Simulation summary

| Formula | Symmetry | System | Method | Integrated spin density summed over all Al sites [electrons] | Integrated spin density summed over all O sites [electrons] | Integrated spin density summed over all Zr sites [electrons] |
|---|---|---|---|---|---|---|
| alpha-alumina | R-3c | Zr$_{Al}$–Zr$_{Al}$ center, charge +1, spin 1/2, about D3 symmetry | DD-PBE0 on HSE06 geometries | 0.02 | 0.28 | 0.70 |